Crystal & System & Functional & Remark & Share of the conduction band edge on W [%] & Spin splitting of the conduction band edge (minority minus majority) [eV] \\
\hline
W-substituted SnO$_{2}$ (P42/mnm, 2.08% of the Sn sublattice, dopant concentration 5.7×10²⁰ cm⁻³) & periodic neutral impurities, r2SCAN lattice of the undoped host, spin-orbit coupling neglected & LAK on r2SCAN geometries & not checked against measurements & 0.8 & -0.004 \\
β-Ga$_{2}$O$_{3}$ (C2/m) containing W_Ga defects at 6.3×10²⁰ cm⁻³ (1.67% of all Ga sites) & periodic neutral impurity centers of C$_{1h}$ symmetry, 6 O in the first coordination shell, pristine r2SCAN lattice vectors, non-SOC calculation & r2SCAN & not checked against measurements; dopant states pin the Fermi level, so the carrier count is an estimate & 6.0 & 0.000 \\